First-principles data

perovskite-phase KTaO3, R-3m phase, (111) film, biaxial strain of -2%; r²SCAN+rVV10 (remark: not checked against measurements); average K bond length: 2.791 Å; length of the shortest bond to any potassium atom: 2.759 Å; CN_eff(K): 11.9; max. K displacement from ideal site: 0.00 Å; average Ta bond length: 1.976 Å; length of the shortest bond to any tantalum atom: 1.976 Å